{"formula": "CuAu-type InGaAs₂", "case": "Ag_Ga center, In and Ga in alternate (001) planes (the real alloy is mostly random), charge 0, atom: As with 1 Ga at 2.42 Å, 1 Ag at 2.56 Å and 2 In at 2.61 Å, 2.6 Å from the defect", "xc": "r²SCAN ΔSCF", "remark": "such values missed their lab check; the ground state's spin is unsure; one k-point can split like atoms by about 0.3 eV", "initial-state contribution to the As 3d core-level shift relative to the perfect crystal [eV]": -0.25}